DFT results

formula & system & functional & remark & ¹¹⁵In C_Q [MHz] \\
\hline
low-density amorphous InGaZnO4 (5.53 g/cm³) & In atom (bonded to 5 O at 2.06 to 2.40 Å), pristine, quenched model 6 & HSE06 on r2SCAN geometries & such values missed their lab check, which had only other elements; a learned potential made the glass & -329 \\